DFT results

formula, symmetry, system, method, remark, result
SnGe3S2Se2, R3m, -, PET-OMat-S (machine-learned potential), -, bulk modulus B_0 34 GPa
Ti4TaCo3 intermetallic, P4/mmm, +0.8% uniaxial strain along [110], r2SCAN, without LO-TO splitting, top zone-centre optical mode 322 cm-1